Calculated properties

| compound | symmetry | method | result |
|---|---|---|---|
| Mg2Rh4Zn3 | #12 | r²SCAN | colour CIELAB (L*) 81; colour CIELAB (a*) 2; colour CIELAB (b*) 8; colour CIELAB (C*) 8 |
| LaAu6In2 | #71 | r²SCAN | absorption of a small sphere in water (400 to 700 nm) 19 μm²/μm³; absorption of a small sphere in water (700 to 1350 nm) 4.2 μm²/μm³ |
| VTeS2 | #10 | r2SCAN+rVV10 | electrons per atom (filled shells, V 3d) 3.8; band centre from the Fermi level (filled shells, V 3d) -3.02 eV; electrons per atom (filled shells, Te 5s) 1.9; band centre from the Fermi level (filled shells, Te 5s) -11.16 eV; electrons per atom (filled shells, Te 5p) 4.0; band centre from the Fermi level (filled shells, Te 5p) -2.77 eV |
| CaV3O(PO4)3 | #4 | r2SCAN+U | gap slope with pressure 5.4 meV/GPa; computed gap slope with log volume -0.51 eV; computed least direct gap slope with log volume -0.52 eV; log moment slope with log volume 0.10; hydrostatic bulk modulus 94.6 GPa |
| Rb3Pb2PaSe6 | #12 | r2SCAN+rVV10 | mean Bader basin volume (Rb) 28.9 Å³; mean Bader basin volume (Pb) 26.5 Å³; mean Bader basin volume (Pa) 20.4 Å³; mean Bader basin volume (Se) 37.9 Å³ |
| Y6SnBi2Te3 | #12 | r2SCAN+rVV10 | bulk modulus 62 GPa |
| CuPd2O5 | #15 | r2SCAN shifted to the HSE06 gap | refractive index at long wavelengths 3.40; electronic permittivity 11.6; refractive index at 589 nm 4.35; birefringence at long wavelengths 0.312; birefringence at 589 nm 0.629; onset of direct absorption at 1 per μm 1.73 eV |
| CaCd2 | P63/mmc | r²SCAN | interband ε2 (3 eV) 4.9; interband ε2 (5 eV) 4.2 |